Ti<sub>2</sub>Co<sub>7</sub> (Fmmm, No. 69) by PET-OMat-S (machine-learned potential) => bulk modulus 170 GPa